Calculated properties

LaGdO2Te in I4mm
functional: r2SCAN meta-GGA
per-atom electron population of the occupied Te(5p) states: 4.7
occupied Te 5p band center relative to the valence band maximum: -1.61 eV

AcRbSe2 in #166
functional: r²SCAN+rVV10
volume per atom: 35.9 Å3/atom

InAu10Sr in #47
functional: r2SCAN meta-GGA
enthalpy of formation: -0.25 eV atom⁻¹

C6H6CdN4 in #2
functional: r²SCAN+rVV10 shifted to the HSE06 gap
long-wavelength limit of the optical refractive index n∞: 1.64
ε_inf: 2.68
refractive index at 589 nm: 1.66
Δn(λ → ∞): 0.091
birefringence at a wavelength of 589 nm: 0.097
Abbe no.: 40

Mo3V in #225
functional: r2SCAN meta-GGA
remark: metallic, and in good metals electrons carry most of the heat
K/μ: 2.36
longitudinal acoustic velocity: 6.56 km/s
transverse elastic wave velocity vt: 3.41 km/s
average elastic wave velocity vm: 3.82 km/s
ΘD: 461 K
lower limit of lattice thermal conductivity: 1.2 W/m·K

MnGeS3 in P21/c
functional: r²SCAN+rVV10
EFG Vzz (Mn): -3.62 ×10²¹ V/m²
EFG asymmetry parameter η at the Mn site: 0.61
Mn quadrupolar coupling constant CQ (absolute value): 28.9 MHz
maximum manganese nuclear quadrupole resonance (NQR) frequency: 8.16 MHz
EFG Vzz (Ge): -2.45 ×10²¹ V/m²
EFG asymmetry parameter η at the Ge site: 0.97

Cs3Co(NO2)6 in Fm-3
functional: r²SCAN+U
EFG Vzz (Co): 0.00 ×10²¹ V/m²
EFG Vzz (N): -7.98 ×10²¹ V/m²
EFG asymmetry parameter η at the N site: 0.29
N quadrupolar coupling constant CQ (absolute value): 3.94 MHz
maximum nitrogen nuclear quadrupole resonance (NQR) frequency: 3.25 MHz
EFG Vzz (O): -20.7 ×10²¹ V/m²

ZrTeSe4 in #12
functional: r²SCAN+rVV10
volume per atom: 26.9 Å3/atom

CsRb2PdF5 in P4/mbm
functional: r²SCAN with spin–orbit coupling
valence-band spin splitting: 0.00 meV
linear-in-k valence-band spin-splitting parameter: 0.00 eV Å
conduction band spin-splitting energy: 0.00 meV
conduction-band spin-splitting coefficient α: 0.00 eV Å

NiNb2Te6 in #12
functional: HSE06 hybrid DFT
calculated band-gap energy: 0.00 eV

BaSr5Bi4 in C2/m
functional: r²SCAN+rVV10
compression modulus: 27 GPa

Rb3CePa2Te6 in C2/m
functional: r²SCAN+rVV10
enthalpy of formation: -1.30 eV atom⁻¹